DFT results

We ran r2SCAN on an In atom (bonded to 5 O; 3.79 Å from the defect) at interstitial H (charge -1; as a hydroxyl; nearest metals Zn at 2.4 Å, In at 2.5 Å, In at 2.5 Å, In at 2.6 Å and Ga at 2.9 Å) in amorphous InGaZnO4 of low density (5.53 g/cm³) (remark: not checked against measurements; a learned potential made the glass; it may ionize in a larger cell; metals trap two of the electrons, and in HSE06 such forms are almost never as stable as charge +1; without the cell's charged background, about 0.2 eV higher per unit of positive charge; with the core hole its sign may differ) and found that its initial-state indium 1s core-electron binding energy minus its mean value in the film without defects is -0.01 eV and its In 1s binding energy shift in the initial-state approximation, relative to the same atom without the defect is 0.10 eV.